a-SiC:H with 42 at.% H (modeled as Si$_{40}$C$_{44}$H$_{60}$), reaction Si-H + H2O → Si-OH + H2 of one molecule with one Si-H bond, at one bond of length 1.49 Å chosen for a low saddle-point energy, nearest-neighbour distances of the attacked Si 1.49 Å (H) and 1.85, 1.93, 1.97 Å (C), leaving H coordinated to 1 Si by r2SCAN on r2SCAN+rVV10 geometries (remark: not checked against measurements; the glass is a bond-switching model) -> energy of the molecule beside the bond before it reacts (relative to the free gas and the empty glass) -0.07 eV
amorphous SiO2, reaction Si-O + CH3OH → Si-OCH3 + H-O of one molecule with one Si-O bond, at one 1.62 Å bond picked for a low product, with the attacked Si bonded to 4 O, and the leaving O to 2 Si at an angle of 143° to the bond by rev-vdW-DF2 on r2SCAN+rVV10 geometries (remark: not checked against measurements; a learned potential made the glass) -> energy of the molecule beside the bond before it reacts (relative to the free gas and the empty glass) -0.33 eV
SiCO glass without hydrogen (carbon content 9 at.%, represented by Si$_{42}$C$_{10}$O$_{64}$), reaction Si-C + H2O → Si-OH + H-C of one molecule with one Si-C bond, one representative site: d(Si–C) = 1.89 Å, attacked Si neighbors 2 O + 2 C, leaving C neighbors 4 Si, ∠Si–C–Si = 84°, 103°, 112° from this bond by r2SCAN on r2SCAN+rVV10 geometries (remark: not checked against measurements; the glass is a bond-switching model) -> energy of the molecule beside the bond before it reacts (relative to the free gas and the empty glass) 0.23 eV
non-crystalline Si$_{2}$N$_{2}$O, reaction Si-O + H2 → Si-H + H-O of one molecule with one Si-O bond, one site picked for a low-lying TS, d(Si–O) = 1.63 Å, ∠Si–O–Si = 120°, attacked Si bound to 3 O + 1 N, leaving O to 2 Si by r2SCAN on r2SCAN+rVV10 geometries (remark: not checked against measurements; a learned potential made the glass) -> energy of the molecule beside the bond before it reacts (relative to the free gas and the empty glass) 0.01 eV